At the DFT-r2SCAN level, a tetragonal MnPd4Au3(112) slab in I4/mmm shows a surface energy of 1.48 J/m². At the DFT-r2SCAN level, the (010) surface of DyFe5B2 in Immm shows a surface energy of 2.30 J/m². At the DFT-r2SCAN level, a rhombohedral Fe2Co2Ge(10-17) slab in R-3m shows a surface energy of 2.19 J/m². At the DFT-PBEsol level, the (011) surface of Sr2Cu2In in Immm shows a surface energy of 0.68 J/m². At the DFT-r2SCAN level, a monoclinic Cu2CdGeTe3Se(010) slab in Cm shows a surface energy of 0.50 J/m². According to DFT-r2SCAN, the (100) surface of monoclinic SnO(SO4) in C2/c has a surface energy of 0.50 J/m². According to DFT-r2SCAN, a hexagonal Ti5Sn3(11-22) slab in P6_3/mcm has a surface energy of 1.57 J/m². At the DFT-r2SCAN level, an orthorhombic Fe13Zn3(111) slab in Amm2 shows a surface energy of 2.19 J/m². At the DFT-r2SCAN level, a hexagonal TiAs(10-11) slab in P6_3/mmc shows a surface energy of 1.31 J/m². According to DFT-r2SCAN, a rhombohedral LiSc3Rh4(10-11) slab in R-3m has a surface energy of 1.86 J/m². At the DFT-PBEsol level, the (100) surface of Ti3Ni13 in P4/mmm shows a surface energy of 2.73 J/m². According to DFT-r2SCAN, a monoclinic Sc2Rh3Ge5(001) slab in C2/c has a surface energy of 0.88 J/m². At the DFT-r2SCAN level, an orthorhombic CaHfO3(001) slab shows a surface energy of 1.42 J/m². At the DFT-r2SCAN level, a tetragonal YAg4Zn2(101) slab in I4/mmm shows a surface energy of 1.16 J/m². According to r2SCAN+rVV10, a rhombohedral Nb6MoRu(02-21) slab in R-3m has a surface energy of 3.10 J/m². According to DFT-r2SCAN, the (100) surface of Ba2La2O5 in Pbam has a surface energy of 0.62 J/m². According to DFT-r2SCAN, a β-BiTaO4(010) slab has a surface energy of 0.67 J/m². At the DFT-r2SCAN level, a cubic Ni7Zn6Ge2(311) slab in Fd-3m (NM calculation) shows a surface energy of 1.73 J/m². According to DFT-r2SCAN, a tetragonal Ba10Bi4O3(110) slab in I4/mmm has a surface energy of 0.40 J/m². According to DFT-r2SCAN, a tetragonal Ta2Ga(312) slab in I4/mcm has a surface energy of 2.64 J/m². According to DFT-r2SCAN, a cubic Ba2BiScO6(211) slab in Fm-3m has a surface energy of 1.18 J/m². At the DFT-r2SCAN level, a hexagonal Zr5Al3C(11-20) slab in P6_3/mcm shows a surface energy of 1.85 J/m². According to r2SCAN+rVV10, a tetragonal PdInSn2(001) slab in P4/mmm (remark: perhaps lowered by a distortion) has a surface energy of 0.17 J/m². According to DFT-r2SCAN, an orthorhombic Sc2SbS(013) slab in Pnma has a surface energy of 0.94 J/m². According to r2SCAN+rVV10, a rhombohedral In3AsSe3(10-11) slab in R3m has a surface energy of 0.28 J/m². According to r2SCAN+rVV10, an orthorhombic Na5WO4N(100) slab in Cmc2_1 has a surface energy of 0.86 J/m². According to DFT-r2SCAN, a monoclinic K2BeO2(102) slab in P2_1/c has a surface energy of 0.40 J/m². According to r2SCAN+rVV10, a triclinic In3AsSe6(010) slab in P-1 has a surface energy of 0.26 J/m². At the DFT-r2SCAN level, a rhombohedral Y2GaTe(10-11) slab in R-3m shows a surface energy of 0.62 J/m². At the DFT-r2SCAN level, a cubic Tm4NiTl(331) slab in F-43m (NM calculation) shows a surface energy of 1.22 J/m². At the DFT-r2SCAN level, the (110) surface of Ag2CuTaTe4 in P-42m shows a surface energy of 0.41 J/m². According to DFT-r2SCAN, a hexagonal Hf2TaB6(10-11) slab in P6/mmm has a surface energy of 3.07 J/m².